Computed values

r2SCAN+U and HSE06 predicts that BaFe2O7B2 (R32) (remark: signs depend on the cell's orientation) has a piezo constant e11 of 0.29 C/m² and a piezo constant e14 of -0.11 C/m². r²SCAN predicts that Sn2B2O5 (P1) (remark: signs depend on the cell's orientation) has a piezo constant e11 of -0.21 C/m², a piezo constant e12 of -0.01 C/m², a piezo constant e13 of -0.11 C/m², a piezo constant e14 of 0.18 C/m², a piezo constant e15 of -0.12 C/m² and a piezo constant e16 of -0.07 C/m². r²SCAN gives ZrHfO4 (I41md) (remark: signs depend on the cell's orientation) a piezo constant e15 of 0.01 C/m², a piezo constant e31 of 0.01 C/m² and a piezo constant e33 of 0.01 C/m². r2SCAN+U and HSE06 predicts that BiCrAsO6 (C2) (remark: signs depend on the cell's orientation) has a piezo constant e14 of 1.47 C/m², a piezo constant e16 of 2.22 C/m², a piezo constant e21 of 0.65 C/m², a piezo constant e22 of 1.11 C/m², a piezo constant e23 of 0.57 C/m² and a piezo constant e25 of -0.13 C/m². r²SCAN gives CoPS (Pca21) (remark: signs depend on the cell's orientation) a piezo constant e15 of 0.08 C/m², a piezo constant e24 of 0.04 C/m², a piezo constant e31 of 0.18 C/m², a piezo constant e32 of -0.09 C/m² and a piezo constant e33 of -0.03 C/m². r²SCAN gives GaAs3O9 (Cc) (remark: signs depend on the cell's orientation) a piezo constant e31 of 0.01 C/m², a piezo constant e32 of -0.16 C/m², a piezo constant e33 of 0.06 C/m² and a piezo constant e35 of 0.11 C/m². r²SCAN predicts that ZrHf2GeO8 (I-42m) (remark: signs depend on the cell's orientation) has a piezo constant e14 of 2.85 C/m² and a piezo constant e36 of 0.79 C/m². r2SCAN and HSE06 gives CuBaTe2O7 (Ama2) (remark: signs depend on the cell's orientation) a piezo constant e15 of 0.01 C/m², a piezo constant e24 of -0.11 C/m², a piezo constant e31 of -0.22 C/m², a piezo constant e32 of -0.22 C/m² and a piezo constant e33 of -0.73 C/m². r²SCAN predicts that BaGeB2S6 (P1) (remark: signs depend on the cell's orientation) has a piezo constant e31 of 0.00 C/m², a piezo constant e32 of -0.02 C/m², a piezo constant e33 of -0.48 C/m², a piezo constant e34 of -0.01 C/m², a piezo constant e35 of -0.19 C/m² and a piezo constant e36 of -0.12 C/m². r²SCAN gives SbO(AsO4) (P212121) (remark: signs depend on the cell's orientation) a piezo constant e14 of 0.10 C/m², a piezo constant e25 of -0.01 C/m² and a piezo constant e36 of 0.06 C/m². r²SCAN predicts that BaCu2ZrS4 (I222) (remark: signs depend on the cell's orientation) has a piezo constant e14 of 0.30 C/m², a piezo constant e25 of -0.40 C/m² and a piezo constant e36 of -0.11 C/m². r2SCAN+rVV10 and r2SCAN predicts that In2AlAsSe3 (Cm) (remark: signs depend on the cell's orientation) has a piezo constant e31 of -0.18 C/m², a piezo constant e32 of -0.04 C/m², a piezo constant e33 of -0.17 C/m² and a piezo constant e35 of 0.12 C/m².